DFT results

## InAl₃As₄ in P4̄3m, cubic, Nb-for-Al substitution (Nb_Al), atomically ordered alloy
DD-RSH-CAM results
d_min(Nb–As), q = -1: 2.57 Å
distance of the Nb atom from the lattice site, charge -1: 0.02 Å